compound  symmetry  case  method  remark  result
[Ce(C₂H₄NO₂)(H₂O)₇]²⁺ in aqueous solution  -  tricapped trigonal prismatic, doublet, ligand bound by 2 carboxyl O; ligand, in any protonation state: glycinate  B3LYP-D4/C-PCM with no outer waters  -  O-H bond length of the most positive H 0.970 Å; zero-point energy 615.0 kJ/mol; coordination number of Ce 9
extra Sb atom in fluorosilicate glass (SiOF) with 7% F  -  charge +1, Fermi level at mid-gap, mean over cells' lowest sites  r2SCAN  not checked against measurements; the glass is a bond-switching model  solution energy (against bulk Sb) 3.13 eV; solution energy (against a free Sb atom) 0.59 eV
dried amorphous SiO2, with strained, exposed Si and 1.4 free OH per nm²  -  Ta atom (bonded to 5 Cl, and to O of the surface) of intact adsorbed TaCl5, coverage 0.69 per nm²  r²SCAN+rVV10  one small patch, and a learned potential made the glass; the surface is metastable, as it has a lower form; at best metastable, as a reacted form is lower; a bond of the surface opens  shortest bond length Ta-Cl 2.31 Å; longest bond length Ta-Cl 2.40 Å; bond length Ta-O (to the surface) 1.97 Å; height above the adsorbate-free surface's top heavy atom 0.7 Å
Si₄O₅N₂ on a Si(001) substrate  -  Si dangling bond (backed by three Si, a model of the Pb1 centre) near the interface, 1.0 Å into the Si from interface 2, total charge 0, reaction: Si-H + H2O → Si-OH + H2  r²SCAN+rVV10  one path at one site in one model; the bonds that change differ from those named; the products have a lower arrangement; not checked against measurements  reverse barrier 1.46 eV; reaction energy (final less initial state) 0.63 eV
atomic N adsorbed on chlorinated monoclinic HfO2(-111), with 2.3 terminal Cl and 6.9 bridging Cl per nm²  -  coverage 0.76 per nm², reacted: NCl (with Cl from the surface, on Hf)  rev-vdW-DF2//r²SCAN+rVV10  not checked against measurements; other products may be lower  reactive adsorption energy from the gas (negative if exothermic) -2.12 eV
gaseous TiClI  -  name: chloroiodotitanium  ωB97X-D3(BJ)  -  harmonic wavenumber (mode 1 of 4 in ascending order) 18 cm-1; harmonic wavenumber (mode 2 of 4 in ascending order) 25 cm-1; harmonic wavenumber (mode 3 of 4 in ascending order) 222 cm-1; harmonic wavenumber (mode 4 of 4 in ascending order) 446 cm-1
Al1 N1  -  B atom occupying an Al lattice site (BAl), neutral, 1e20 defects/cm³  PBEsol (partly with r²SCAN force constants) + T-matrix and Boltzmann transport  the same calculation in r2SCAN missed its lab check  mean phonon-defect scattering rate from the force-constant change alone (2 THz) 0.052 ns⁻¹; mean phonon-defect scattering rate from the force-constant change alone (3 THz) 0.37 ns⁻¹; mean phonon-defect scattering rate from the force-constant change alone (4 THz) 1.5 ns⁻¹; mean phonon-defect scattering rate from the force-constant change alone (6 THz) 11 ns⁻¹; mean phonon-defect scattering rate from the force-constant change alone (8 THz) 55 ns⁻¹; mean phonon-defect scattering rate from the force-constant change alone (12 THz) 38 ns⁻¹
Si  Fd-3m, No. 227  ordered alloy formed by replacing 1 out of every 16 Si atoms with O, neutral Si15O cell of symmetry Imm2, in tension along [111], other stresses relaxed  PBEsol  the cell distorts with no load, and only one orientation of that was followed  true tensile stress (at 15% tensile strain) 15.6 GPa; true tensile stress (at 17.5% tensile strain) 16.4 GPa; true tensile stress (at 18.6% tensile strain) 16.5 GPa; true tensile stress (at 20% tensile strain) 16.4 GPa; true tensile stress (at 22.5% tensile strain) 15.2 GPa
CH₃NH₂ on Si-terminated tetragonal WSi₂(112)  -  -  detailed balance with unit sticking on rev-vdW-DF2  this method missed its lab check on binding energies  log10 of the desorption rate constant in s⁻¹ (200 °C) 4.0; log10 of the desorption rate constant in s⁻¹ (300 °C) 6.2; log10 of the desorption rate constant in s⁻¹ (400 °C) 7.7
free-standing (112) slab of tetragonal (P42/nmc) ZrO₂ with 8 cation layers  -  indexed on a 3.6 × 3.6 × 5.2 Å cell, with 2 × (O replaced by 2 F) on each face per 37 Å² cell  PBEsol on r²SCAN+rVV10 geometries  not checked against measurements  surface energy (mean of both faces, relative to the crystal and free HF and H2O at 0 K) -0.54 J/m2; energy relative to the bulk monoclinic (P21/c) phase and free HF and H2O at 0 K -76.3 meV per cation; energy of the crystal that it was cut from relative to the bulk monoclinic (P21/c) phase 78.7 meV per cation; energy change from the bare film (per O replaced by 2 F, taking up HF and giving off H2O, negative if favorable) -2.455 eV; magnitude of the difference between its faces' vacuum levels 0.00 eV
Si2 Ti1  Cmcm, No. 63  randomly distributed Ti vacancies, 12.1 per 100 lattice sites, or 36% of the Ti sites, atoms at rest, averaged over directions  LDA + Kubo-Greenwood on PBEsol geometries  not checked against measurements; a cell changed shape, which a film might not allow  residual resistivity 153 μΩ cm; residual resistivity per defect concentration 13 μΩ cm per % of sites
pristine Ru(0001)  -  surface Ru atom (bonded to 9 Ru, and to Cl of the adsorbate; level with the adsorbate-free surface's top heavy atom; one of 7 alike) beside reacted Si2Cl6 (split into ClSi (on Ru), 3 × Cl (on Ru) and Cl2Si (on Ru)), coverage 0.99 per nm²  r²SCAN ΔSCF on r²SCAN+rVV10 geometries  its lab check passed, but had no case like this; other products may be lower  core-level Ru 3d5/2 binding energy (from the Fermi level, calibrated to one measured line) 279.70 eV; core-level Ru 3d5/2 binding-energy shift (relative to the substrate's own line) -0.29 eV; initial-state part of the Ru 3d5/2 shift (relative to the substrate's own line) -0.24 eV; final-state (screening) part of the Ru 3d5/2 shift (relative to the substrate's own line) -0.05 eV
gas-phase dissociative ionization e⁻ + GeHMe → GeMe + H⁺ + 2 e⁻  -  -  PBE0-D3(BJ)//ωB97X-D3(BJ)  not checked against measurements  thermochemical threshold energy at 0 K 16.42 eV
Ir_5 cluster adsorbed on Rh(111)  -  unreacted with the surface  PBEsol  the same calculation in r2SCAN+rVV10 missed its lab check  energy of the heaped or upright form less the flat-lying form 0.68 eV
low-density non-crystalline InGaZnO₄ (mass density 5.53 g/cm³)  -  In atom (bonded to 5 O and 1 H; to 6 O without the defect; 2.20 Å from the defect) at an O vacancy holding two H (charge +2; as one H on metal and a hydroxyl; the missing O was bonded to 1 In and 2 Ga; nearest metals Ga at 1.7 Å, In at 2.2 Å, Ga at 2.5 Å, Zn at 3.0 Å and Ga at 3.5 Å)  r2SCAN  not checked against measurements; a learned potential made the glass; without the cell's charged background, about 0.2 eV higher per unit of positive charge; with the core hole its sign may differ  initial-state In 1s binding-energy shift (relative to its element's mean in the defect-free film) 0.73 eV; initial-state In 1s binding-energy shift (relative to the same atom without the defect) 0.78 eV
Pt(MeCp)Me3 adsorbed on bare InP(110)  -  coverage 0.68 per nm², intact  RPBE-D3//r²SCAN+rVV10  the same calculation in r2SCAN+rVV10 missed its lab check; partly dissociated, with a bond stretched by over 18%  adsorption energy (negative if bound) -1.12 eV
Ga1 N1  -  Mg atom occupying a Ga lattice site complexed with a vacancy on the N sublattice (MgGa–VN), charge +1, spin 1/2, about Cs symmetry, nucleus: Ga with 4 N at 1.93 to 1.98 Å, 3.06 Å from the atom with the most spin, mean of 2 alike, the higher in isotropic coupling's size of 2 such  r²SCAN on HSE06 geometries  this charge is never the stable one  quadrupole coupling eQVzz/h of ⁶⁹Ga 11.7 MHz; net spin on the atom (in its Voronoi cell) 0.004 electrons
two-atom system of uncharged Be and Xe in free space  -  lowest electronic state found, relative to the separate atoms  scalar-relativistic Hartree-Fock  not checked against measurements  interaction energy (0.4 Å apart) 901.2 eV; interaction energy (0.45 Å apart) 676.2 eV; interaction energy (0.5 Å apart) 516.8 eV; interaction energy (0.6 Å apart) 310.8 eV; interaction energy (0.7 Å apart) 194.4 eV; interaction energy (0.8 Å apart) 127.6 eV
(001)-oriented polar orthorhombic ZrO₂ (space group Pca2_1) between short-circuited tungsten-terminated WN(0001) electrodes  -  8 cation planes thick, NiAs-type WN strained to fit the film, abrupt single-domain model, polarization counted from cubic fluorite  PBEsol with a finer k-mesh on r²SCAN+rVV10 geometries  the same calculation in r2SCAN+rVV10 missed its lab check; the electrode is strained by up to 6.8%; includes any change in the interface's bonding  change in the electron barrier on polarization switching (pointing away from the electrode minus toward it) 0.04 eV
gas-phase ligand exchange between TiBr₄ and Al(N(CH₃)₂)3 to form Ti(N(CH₃)₂)Br₃ and Al(N(CH₃)₂)2Br  -  -  collision theory for hard spheres 5 Å across  not checked against measurements; no saddle was found, and the real rate may be far lower  log10 of an upper bound on the rate constant in cm³ molecule⁻¹ s⁻¹ (100 °C, high-pressure limit) -9.7; log10 of an upper bound on the rate constant in cm³ molecule⁻¹ s⁻¹ (200 °C, high-pressure limit) -9.6; log10 of an upper bound on the rate constant in cm³ molecule⁻¹ s⁻¹ (300 °C, high-pressure limit) -9.6; log10 of an upper bound on the rate constant in cm³ molecule⁻¹ s⁻¹ (400 °C, high-pressure limit) -9.6
3C-SiC (F-43m) with Te on 6.25% of the C sites (3.0×10²¹ cm⁻³)  -  periodic array of neutral dopants, at the undoped r2SCAN lattice, no spin-orbit coupling  r2SCAN  not checked against measurements; the mass is rough, as the band is strongly mixed  band velocity relative to the undoped band's (corrected for the array's band folding, at the Fermi surface) 1.01
pristine RuAl(110)  -  surface Al atom (bonded to 6 Ru and 3 Al, and to O of the adsorbate; level with the adsorbate-free surface's top heavy atom) beside adsorbed atomic O, coverage 1.00 per nm²  r²SCAN ΔSCF on r²SCAN+rVV10 geometries  its lab check passed, but had no case like this  core-level Al 2p3/2 binding-energy shift (relative to the substrate's own line) 0.38 eV; initial-state part of the Al 2p3/2 shift (relative to the substrate's own line) 0.37 eV; final-state (screening) part of the Al 2p3/2 shift (relative to the substrate's own line) 0.01 eV
cubic SrTiO₃  -  Sn atom occupying a Sr lattice site (SnSr), with the pure elements as reservoirs  rev-vdW-DF2 with HSE06 band edges  not checked against measurements  formation energy with Fermi level in mid gap 4.31 eV; most stable charge with Fermi level in mid gap 2 e
a vacancy of Se in free-standing monolayer 2H-MoSe2  -  -  rev-vdW-DF2  not checked against measurements  formation energy when neutral (from solid Se) 2.66 eV; formation energy when neutral (Mo-rich) 1.74 eV; formation energy when neutral (Se-rich) 2.66 eV